Computed values

When the reaction [C4H9S]* + Hf(NEtMe)4 → NEtMe* + [C4H9S]Hf(NEtMe)3 (Hf(NEtMe)4 = tetrakis(ethylmethylamido)hafnium) at a full inhibitor layer of butanethiol (bound by BuSH + OH* → C4H9S* + H2O; 3.3 per nm²) on a-HfO2 slab with 6.7 surface OH per nm² (1.19 nm² cell) is calculated with rev-vdW-DF2//r2SCAN+rVV10 (remark: not checked against measurements; one patch of a glass that a learned potential made), the ΔEr for forming the adsorbed products from the non-interacting reactants is -0.32 eV and the energy of the separated products relative to the separated reactants is 0.15 eV. When monolayer NbOBr2 (NbOI2 type) (relaxed from a polar start) is calculated with PBEsol with spin-orbit coupling (remark: not checked against measurements), the valence band maximum relative to the vacuum above (at X) is -5.645 eV and the E_CBM(Y) − E_vac (top side) is -4.850 eV. When solute Si atoms in tantalum(III) nitride (TaN) (P-6m2) (rich limits set by the pure elements or spontaneous vacancies, ignoring other compounds) is calculated with r²SCAN (remark: this method missed its lab check; this route is in doubt), the Q (V_Ta mechanism, equilibrium, Ta-rich, from the most stable site) is 6.98 eV and the N-rich equilibrium activation enthalpy of diffusion via V_Ta, with its most stable site as the zero of energy is 3.57 eV. When the gas-phase reaction FeCpH(CO)2 → FeCpH(CO) + CO is calculated with a collision-limit estimate on ωB97M-V//PBE0-D3(BJ) (remark: not checked against measurements; unsure, as CCSD(T) disagrees), the upper-limit estimate of log10(k∞ / s⁻¹) at T = 200 °C is 3.2, the upper-limit estimate of log10(k∞ / s⁻¹) at T = 300 °C is 6.0 and the upper-limit estimate of log10(k∞ / s⁻¹) at T = 400 °C is 8.0. When the polar orthorhombic Pca2_1 phase of ZrO2 with 12.5% of its cations replaced by La clustered on neighbouring sites and 3.12% of its O sites vacant for charge compensation (stress-free, Zr28La4O62 cell, single domain, axis 1 the long one and 3 along the polarization as counted from fluorite) is calculated with GGA-PBEsol (remark: not checked against measurements; the polar phase is strongly distorted), the d33,f piezo coefficient of a clamped thin film (c-axis direction) is 3.72 pm/V. We ran ωB97X-D3(BJ) on gaseous SiFCl2⁺ (singlet, cation of: dichlorofluorosilyl radical) and found that its r(Si-F) is 1.539 Å, its Si–Cl distance (center to ligand) is 1.931 Å, its Cl–Si–Cl angle is 124 degrees and its Cl–Si–F angle is 118 degrees. We ran optB86b-vdW on r2SCAN geometries on Ni diffusion via vacancies in cobalt disilicide (CoSi2) (Fm-3m) (on Co's site, paired with a vacancy of Co) (remark: the same calculation in r2SCAN missed its lab check; an upper bound) and found that its activation energy of diffusion at a fixed vacancy concentration is 2.51 eV. When As on Ga's site in wurtzite GaN (P63mc) (charge +2, no free-carrier scattering, 1e20 defects/cm³, averaged over directions) is calculated with r2SCAN + T-matrix and Boltzmann transport (remark: this method missed its lab check on dopants that give free carriers; the defect's scattering is probably a little low), the lattice thermal conductivity reduction at 300 K is 26 % and the added lattice thermal resistivity Δ(1/κL) at 300 K is 1.5 m K/kW. We ran r2SCAN (VASP) on gallium at a substitutional silicon site at the extrinsic stacking fault on the (111) plane in elemental silicon (Si) (Fd-3m) (charge -1) (remark: not checked against measurements) and found that its ΔE_seg (site adjacent to the fault plane, nearest position, negative = segregation favored) is -0.009 eV and its ΔE_seg (most favorable site near the fault, negative = segregation favored) is -0.028 eV. We ran DFT-LDA on t-phase (P42/nmc) ZrO2 with Y and Gd dopants on 6.25% and 6.25% of the cation sites and compensating vacancies on 3.12% of the O sublattice (stress-free, one quasi-random Zr28Y2Gd2O62 cell) (remark: the same calculation in r2SCAN+rVV10 missed its lab check) and found that its average low-frequency dielectric constant at constant strain is 33.2, its smallest eigenvalue of the static εr tensor at zero strain change is 28.5, its median principal value of the static relative permittivity tensor, constant strain is 34.7 and its highest principal component of the static clamped-strain permittivity is 36.4. We ran LAK on elemental barium (Ba) (Cmcm) (r2SCAN structure, axes a < c < b) (remark: the structure isn't fully relaxed; the lattice has imaginary phonons at 295 K in one or more functionals) and found that its areal ballistic conductance for transport normal to the (111) plane is 0.226 ×10¹⁵ S/m². We ran PBE0-D3(BJ)//ωB97X-D3(BJ) on the gas-phase dissociation PhPO3H2 → Ph + PO(OH)2 (parent molecule: phenylphosphonic acid) (remark: not checked against measurements) and found that its BDE at 0 K is 4.22 eV. We ran harmonic transition-state theory on r2SCAN+rVV10//rev-vdW-DF2 on the reaction AlH(CH3)I* → Al(CH3)I* + H* on Al-terminated γ-TiAl(110) (remark: the same calculation in rev-vdW-DF2 missed its lab check on barriers; the saddle has no imaginary mode on a rigid slab; the saddle is mainly another motion than the bond's breaking; the slab's lower magnetic state isn't used) and found that its log10 of the forward rate constant in s⁻¹ at 200 °C is 12.1, its log10 of the forward rate constant in s⁻¹ at 300 °C is 12.2, its log10 of the forward rate constant in s⁻¹ at 400 °C is 12.3, its log10 of the backward rate constant in site⁻¹ s⁻¹ at 300 °C and unit coverages is 7.3 and its log10 of the reaction probability per gas-surface collision at 300 °C is 0.0. We ran r²SCAN on ordered Fe-for-Al substitution (1 per 8 Al sites) in aluminium nitride (AlN) (P63mc) (wurtzite structure, neutral Al7FeN8 cell of symmetry P3m1, in tension along [0001], other stresses relaxed) and found that its minimum Al–N distance at maximum stress among atoms that are neighbors in the unstrained crystal is 1.88 Å, its length of the longest original Al–N bond at the stress maximum is 2.23 Å, its minimum Fe–N distance at maximum stress among atoms that are neighbors in the unstrained crystal is 1.98 Å and its length of the longest original Fe–N bond at the stress maximum is 2.22 Å. We ran r²SCAN on an O atom (bonded to 2 In and 2 Zn; 3.29 Å from the defect) at interstitial H (charge +1; as a hydroxyl; nearest metals Zn at 2.3 Å, In at 2.6 Å, In at 2.8 Å, Ga at 2.8 Å and Zn at 3.3 Å) in amorphous indium gallium zinc oxide with an atomic ratio of In:Ga:Zn = 1:1:2 (remark: such values missed their lab check; a learned potential made the glass) and found that its ¹⁷O quadrupolar coupling constant C_Q is 2.60 MHz and its electric field gradient asymmetry parameter is 0.78. When a Ti substitutional on Si (Ti_Si) in beta-trisilicon tetranitride (P63/m) (charge 0) is calculated with r²SCAN, the avg. Bader charge (4 N sites, 1.9 Å from defect center) is -2.06 e, the avg. Bader charge (3 Si sites, 3.0 Å from defect center) is 3.09 e, the Bader charge of one N atom 3.0 Å from the defect center is -2.31 e, the avg. Bader charge (5 Si sites, 3.1 Å from defect center) is 3.09 e, the Bader charge of one N atom 3.2 Å from the defect center is -2.31 e and the Bader charge of one N atom 3.4 Å from the defect center is -2.31 e.